Simulation summary

compound; space group; case; theory; result
CHfHgTa; R3m; -; GGA-PBEsol; formation energy -0.6 eV/atom
Ca₂Pb; Pnma; temperature: 600, bands: hse06, carriers: electrons, doping: 19; AMSET without the carriers' screening of phonons (r2SCAN's bands fitted to HSE06's, with spin-orbit coupling); Seebeck coefficient with 10¹⁹ electrons per cm³ at 600 K by AMSET -305 μV/K
HgCd3GeTe6; P21; -; r²SCAN; "lattice thermal conductivity along a at 300 K by the Boltzmann equation in r2SCAN 1.01 W/(m K); lattice thermal conductivity along b at 300 K by the Boltzmann equation in r2SCAN 1.08 W/(m K); lattice thermal conductivity along c at 300 K by the Boltzmann equation in r2SCAN 0.97 W/(m K); free path beyond which half of the heat is carried at 300 K by the Boltzmann equation in r2SCAN 103.3 nm; mean lattice thermal conductivity with one isotope of each element at 300 K by the Boltzmann equation in r2SCAN 1.02 W/(m K); share of the heat-carrying phonons' scattering that is by four-phonon collisions at 300 K by the Boltzmann equation in r2SCAN 16.1 %"
AsMg₂SbZn; P3m1; -; HSE; calculated least direct gap 1.15 eV
GeHfTe₆Y₂; C2/m; -; r2SCAN+rVV10; calculated band gap 0.9 eV
(1 0 0) AgAs₃Si₂ surface; Cmc2₁; -; r2SCAN+rVV10; ionization energy 5.2 eV
B₃F₁₁N₂O₂; C2; -; r2SCAN+rVV10; formation energy -2.3 eV/atom
Ca2AgBiTe4; P2/m; -; r2SCAN+rVV10; volume 31 Å³/atom
NaNbO₃ (phase Q); -; -; DD-r2SCANH with spin-orbit coupling; excess of the least direct gap over the band gap by DD-r2SCANH 0.00 eV
CdTe3; C2/c; -; r2SCAN+rVV10; formation energy -0.1 eV/atom
Al₄B₂Mo₂Ru; Cmmm; spin-orbit: if heavy; phonons alone in r2SCAN, at 300 K; "phonon-limited resistivity at 300 K in r2SCAN, with any correction for spin-orbit coupling 35.36 μΩ cm; mean free path of electrons at 300 K in r2SCAN, with any correction for spin-orbit coupling 10.5 nm"
Ga₅Sb₃Ta₂Ti₂; P2; element: Sb; r2SCAN+rVV10, harmonic; "lowest optical phonon at Γ (negative if imaginary) by r2SCAN 64 cm⁻¹; highest phonon at Γ without the LO shift by r2SCAN 305 cm⁻¹; lowest phonon among the waves that double the cell (negative if imaginary) by r2SCAN 38 cm⁻¹; most imaginary phonon (negative, or 0 if there is none) by r2SCAN 0 cm⁻¹; top of the phonon spectrum by r2SCAN 307 cm⁻¹; mean phonon frequency by r2SCAN 159 cm⁻¹"